compound, system, theory, remark, relaxation contribution to the Zn 2p3/2 chemical shift with respect to the substrate peak [eV]
hydroxylated wurtzite ZnO(0001) (5.6 bridging OH/nm²), "surface Zn atom (bonded to 4 O, and to F of the adsorbate; 1.1 Å below the adsorbate-free surface's top heavy atom) beside reacted ClF3 (split into ClF2 (on O and Zn) and F (on Zn)), coverage 0.92 per nm²", r²SCAN ΔSCF on r²SCAN+rVV10 geometries, "its lab check passed, but had no case like this; the slab has an unscreened polarization field; other products may be lower", 0.38